Calculated properties

InP [F-43m], temperature: 300 by Boltzmann equation in PET-MAD, on a structure that the potential relaxed and DFT didn't -> average lattice thermal conductivity at 300 K from the Boltzmann transport equation with a machine-learned potential 67.03 W/m-K, phonon thermal conductivity in the direction of highest conductivity at 300 K from Boltzmann transport calculations with an ML potential 67.03 W/m-K, lowest directional lattice thermal conductivity at 300 K from the Boltzmann transport equation with a machine-learning interatomic potential 67.03 W/m-K, κ_L,max/κ_L,min at 300 K (MLIP, BTE) 1.00, average lattice thermal conductivity without isotope scattering at 300 K from the Boltzmann transport equation with a machine-learned interatomic potential 67.58 W/m-K, average phonon linewidth-to-frequency ratio at 300 K from the Boltzmann transport equation with a machine-learned interatomic potential 0.28 % [expt.: thermal conductivity = 0.68 W/(cm K) (300 K, n-type)]
Na5Co3F12 [P-1], temperature: 300 by Boltzmann equation in PET-OMat, on a structure that the potential relaxed and DFT didn't (remark: without scattering by spins) -> average lattice thermal conductivity at 300 K from the Boltzmann transport equation with a machine-learned potential 1.34 W/m-K, phonon thermal conductivity in the direction of highest conductivity at 300 K from Boltzmann transport calculations with an ML potential 1.52 W/m-K, lowest directional lattice thermal conductivity at 300 K from the Boltzmann transport equation with a machine-learning interatomic potential 1.22 W/m-K, κ_L,max/κ_L,min at 300 K (MLIP, BTE) 1.24, average lattice thermal conductivity without isotope scattering at 300 K from the Boltzmann transport equation with a machine-learned interatomic potential 1.34 W/m-K, κ_lat (a axis, 300 K, MLIP-BTE) 1.23 W/m-K
monoclinic In5P3S3 [No. 8], temperature: 300 by Boltzmann equation in PET-MAD, on a structure that the potential relaxed and DFT didn't -> average lattice thermal conductivity at 300 K from the Boltzmann transport equation with a machine-learned potential 9.59 W/m-K, phonon thermal conductivity in the direction of highest conductivity at 300 K from Boltzmann transport calculations with an ML potential 10.93 W/m-K, lowest directional lattice thermal conductivity at 300 K from the Boltzmann transport equation with a machine-learning interatomic potential 8.43 W/m-K, κ_L,max/κ_L,min at 300 K (MLIP, BTE) 1.30, average lattice thermal conductivity without isotope scattering at 300 K from the Boltzmann transport equation with a machine-learned interatomic potential 9.61 W/m-K, average phonon linewidth-to-frequency ratio at 300 K from the Boltzmann transport equation with a machine-learned interatomic potential 1.05 %
tetragonal ZnIn2Se4 (zinc indium selenide) [No. 82], temperature: 300 by Boltzmann equation in PET-MAD, on a structure that the potential relaxed and DFT didn't -> average lattice thermal conductivity at 300 K from the Boltzmann transport equation with a machine-learned potential 5.32 W/m-K, phonon thermal conductivity in the direction of highest conductivity at 300 K from Boltzmann transport calculations with an ML potential 5.94 W/m-K, lowest directional lattice thermal conductivity at 300 K from the Boltzmann transport equation with a machine-learning interatomic potential 5.01 W/m-K, κ_L,max/κ_L,min at 300 K (MLIP, BTE) 1.19, average lattice thermal conductivity without isotope scattering at 300 K from the Boltzmann transport equation with a machine-learned interatomic potential 5.41 W/m-K, average phonon linewidth-to-frequency ratio at 300 K from the Boltzmann transport equation with a machine-learned interatomic potential 0.83 %
rhombohedral ordered Hg0.2Cd0.8S [No. 160], temperature: 300 by Boltzmann equation in PET-MAD, on a structure that the potential relaxed and DFT didn't -> average lattice thermal conductivity at 300 K from the Boltzmann transport equation with a machine-learned potential 2.34 W/m-K, phonon thermal conductivity in the direction of highest conductivity at 300 K from Boltzmann transport calculations with an ML potential 2.91 W/m-K, lowest directional lattice thermal conductivity at 300 K from the Boltzmann transport equation with a machine-learning interatomic potential 1.21 W/m-K, κ_L,max/κ_L,min at 300 K (MLIP, BTE) 2.42, average lattice thermal conductivity without isotope scattering at 300 K from the Boltzmann transport equation with a machine-learned interatomic potential 2.39 W/m-K, average phonon linewidth-to-frequency ratio at 300 K from the Boltzmann transport equation with a machine-learned interatomic potential 3.33 %
orthorhombic S4SrY2 [No. 62], temperature: 300 by Boltzmann equation in PET-MAD, on a structure that the potential relaxed and DFT didn't -> average lattice thermal conductivity at 300 K from the Boltzmann transport equation with a machine-learned potential 2.68 W/m-K, phonon thermal conductivity in the direction of highest conductivity at 300 K from Boltzmann transport calculations with an ML potential 4.37 W/m-K, lowest directional lattice thermal conductivity at 300 K from the Boltzmann transport equation with a machine-learning interatomic potential 1.51 W/m-K, κ_L,max/κ_L,min at 300 K (MLIP, BTE) 2.90, average lattice thermal conductivity without isotope scattering at 300 K from the Boltzmann transport equation with a machine-learned interatomic potential 2.69 W/m-K, average phonon linewidth-to-frequency ratio at 300 K from the Boltzmann transport equation with a machine-learned interatomic potential 1.76 %
rhombohedral MgCO3 (magnesium carbonate) [No. 167], temperature: 300 by Boltzmann equation in PET-OMat, on a structure that the potential relaxed and DFT didn't -> average lattice thermal conductivity at 300 K from the Boltzmann transport equation with a machine-learned potential 14.77 W/m-K, phonon thermal conductivity in the direction of highest conductivity at 300 K from Boltzmann transport calculations with an ML potential 14.86 W/m-K, lowest directional lattice thermal conductivity at 300 K from the Boltzmann transport equation with a machine-learning interatomic potential 14.72 W/m-K, κ_L,max/κ_L,min at 300 K (MLIP, BTE) 1.01, average lattice thermal conductivity without isotope scattering at 300 K from the Boltzmann transport equation with a machine-learned interatomic potential 15.13 W/m-K, average phonon linewidth-to-frequency ratio at 300 K from the Boltzmann transport equation with a machine-learned interatomic potential 1.09 % [expt.: thermal conductivity = 5.83 W/(m K) (magnesite, polycrystal, 298 K, average over crystal orientations)]
rhombohedral Ni3O8SrZn [No. 166], temperature: 300 by Boltzmann equation in PET-OMat, on a structure that the potential relaxed and DFT didn't -> average lattice thermal conductivity at 300 K from the Boltzmann transport equation with a machine-learned potential 5.40 W/m-K, phonon thermal conductivity in the direction of highest conductivity at 300 K from Boltzmann transport calculations with an ML potential 6.20 W/m-K, lowest directional lattice thermal conductivity at 300 K from the Boltzmann transport equation with a machine-learning interatomic potential 3.79 W/m-K, κ_L,max/κ_L,min at 300 K (MLIP, BTE) 1.64, average lattice thermal conductivity without isotope scattering at 300 K from the Boltzmann transport equation with a machine-learned interatomic potential 5.48 W/m-K, average phonon linewidth-to-frequency ratio at 300 K from the Boltzmann transport equation with a machine-learned interatomic potential 1.77 %
rhombohedral Lu3O6Sc [No. 148], temperature: 300, grain: 20 by Boltzmann equation in PET-MAD, on a structure that the potential relaxed and DFT didn't -> average lattice thermal conductivity at 300 K from the Boltzmann transport equation with a machine-learned potential 11.57 W/m-K, phonon thermal conductivity in the direction of highest conductivity at 300 K from Boltzmann transport calculations with an ML potential 12.10 W/m-K, lowest directional lattice thermal conductivity at 300 K from the Boltzmann transport equation with a machine-learning interatomic potential 10.49 W/m-K, κ_L,max/κ_L,min at 300 K (MLIP, BTE) 1.15, average lattice thermal conductivity without isotope scattering at 300 K from the Boltzmann transport equation with a machine-learned interatomic potential 11.57 W/m-K, average phonon linewidth-to-frequency ratio at 300 K from the Boltzmann transport equation with a machine-learned interatomic potential 1.50 %
triclinic Ga4Ni3O24P6 [No. 2], temperature: 300, grain: 20 by Boltzmann equation in PET-OMat, on a structure that the potential relaxed and DFT didn't -> average lattice thermal conductivity at 300 K from the Boltzmann transport equation with a machine-learned potential 2.04 W/m-K, phonon thermal conductivity in the direction of highest conductivity at 300 K from Boltzmann transport calculations with an ML potential 2.60 W/m-K, lowest directional lattice thermal conductivity at 300 K from the Boltzmann transport equation with a machine-learning interatomic potential 1.48 W/m-K, κ_L,max/κ_L,min at 300 K (MLIP, BTE) 1.76, average lattice thermal conductivity without isotope scattering at 300 K from the Boltzmann transport equation with a machine-learned interatomic potential 2.04 W/m-K, average phonon linewidth-to-frequency ratio at 300 K from the Boltzmann transport equation with a machine-learned interatomic potential 2.59 %
cubic CdTe (cadmium(II) telluride) [No. 216], temperature: 300 by Boltzmann equation in PET-MAD, on a structure that the potential relaxed and DFT didn't -> average lattice thermal conductivity at 300 K from the Boltzmann transport equation with a machine-learned potential 5.59 W/m-K, phonon thermal conductivity in the direction of highest conductivity at 300 K from Boltzmann transport calculations with an ML potential 5.59 W/m-K, lowest directional lattice thermal conductivity at 300 K from the Boltzmann transport equation with a machine-learning interatomic potential 5.59 W/m-K, κ_L,max/κ_L,min at 300 K (MLIP, BTE) 1.00, average lattice thermal conductivity without isotope scattering at 300 K from the Boltzmann transport equation with a machine-learned interatomic potential 5.72 W/m-K, average phonon linewidth-to-frequency ratio at 300 K from the Boltzmann transport equation with a machine-learned interatomic potential 3.15 % [expt.: thermal conductivity = 6.3 W/(m K)]
MgMo2O4 [Fd-3m], temperature: 300 by Boltzmann equation in PET-OMat, on a structure that the potential relaxed and DFT didn't (remark: without scattering by spins) -> average lattice thermal conductivity at 300 K from the Boltzmann transport equation with a machine-learned potential 42.86 W/m-K, phonon thermal conductivity in the direction of highest conductivity at 300 K from Boltzmann transport calculations with an ML potential 42.86 W/m-K, lowest directional lattice thermal conductivity at 300 K from the Boltzmann transport equation with a machine-learning interatomic potential 42.86 W/m-K, κ_L,max/κ_L,min at 300 K (MLIP, BTE) 1.00, average lattice thermal conductivity without isotope scattering at 300 K from the Boltzmann transport equation with a machine-learned interatomic potential 45.78 W/m-K, κ_lat (a axis, 300 K, MLIP-BTE) 42.86 W/m-K
rhombohedral Ge5Te6 [No. 166], temperature: 300, grain: 20 by Boltzmann equation in PET-MAD, on a structure that the potential relaxed and DFT didn't (remark: without scattering by electrons; metallic, and in good metals electrons carry most of the heat; the lattice part leaves out scattering by electrons, so may be too high) -> average lattice thermal conductivity at 300 K from the Boltzmann transport equation with a machine-learned potential 2.08 W/m-K, phonon thermal conductivity in the direction of highest conductivity at 300 K from Boltzmann transport calculations with an ML potential 2.86 W/m-K, average lattice thermal conductivity without isotope scattering at 300 K from the Boltzmann transport equation with a machine-learned interatomic potential 2.12 W/m-K, mean LTC in 20 nm grains at 300 K from Boltzmann transport calculations using a machine-learned force field 1.29 W/m-K
cubic ZnTe (zinc telluride) [No. 216], temperature: 300 by Boltzmann equation in PET-MAD, on a structure that the potential relaxed and DFT didn't -> average lattice thermal conductivity at 300 K from the Boltzmann transport equation with a machine-learned potential 28.24 W/m-K, phonon thermal conductivity in the direction of highest conductivity at 300 K from Boltzmann transport calculations with an ML potential 28.24 W/m-K, lowest directional lattice thermal conductivity at 300 K from the Boltzmann transport equation with a machine-learning interatomic potential 28.24 W/m-K, κ_L,max/κ_L,min at 300 K (MLIP, BTE) 1.00, average lattice thermal conductivity without isotope scattering at 300 K from the Boltzmann transport equation with a machine-learned interatomic potential 29.60 W/m-K, average phonon linewidth-to-frequency ratio at 300 K from the Boltzmann transport equation with a machine-learned interatomic potential 0.95 % [expt.: thermal conductivity = 0.18 W/(cm K) (300 K, lattice part)]
rhombohedral Rh2O3 (rhodium sesquioxide) [No. 167], temperature: 300 by Boltzmann equation in PET-MAD, on a structure that the potential relaxed and DFT didn't -> average lattice thermal conductivity at 300 K from the Boltzmann transport equation with a machine-learned potential 62.29 W/m-K, phonon thermal conductivity in the direction of highest conductivity at 300 K from Boltzmann transport calculations with an ML potential 63.51 W/m-K, lowest directional lattice thermal conductivity at 300 K from the Boltzmann transport equation with a machine-learning interatomic potential 59.83 W/m-K, κ_L,max/κ_L,min at 300 K (MLIP, BTE) 1.06, average lattice thermal conductivity without isotope scattering at 300 K from the Boltzmann transport equation with a machine-learned interatomic potential 62.32 W/m-K, average phonon linewidth-to-frequency ratio at 300 K from the Boltzmann transport equation with a machine-learned interatomic potential 0.46 %
tetragonal ordered CuGa0.5Al0.5S2 [No. 82], temperature: 300 by Boltzmann equation in PET-MAD, on a structure that the potential relaxed and DFT didn't -> average lattice thermal conductivity at 300 K from the Boltzmann transport equation with a machine-learned potential 5.47 W/m-K, phonon thermal conductivity in the direction of highest conductivity at 300 K from Boltzmann transport calculations with an ML potential 5.49 W/m-K, lowest directional lattice thermal conductivity at 300 K from the Boltzmann transport equation with a machine-learning interatomic potential 5.46 W/m-K, κ_L,max/κ_L,min at 300 K (MLIP, BTE) 1.01, average lattice thermal conductivity without isotope scattering at 300 K from the Boltzmann transport equation with a machine-learned interatomic potential 5.49 W/m-K, average phonon linewidth-to-frequency ratio at 300 K from the Boltzmann transport equation with a machine-learned interatomic potential 3.56 %